compound & symmetry & system & theory & result \\
\hline
MnSb2O6 & P321 & (03-32) surface & r2SCAN+U & ionization potential (IP) 6.3 eV \\
Be1 O3 Zn2 & Imm2 & - & HSE06 & calculated band gap E$_{g}$ 3.6 eV \\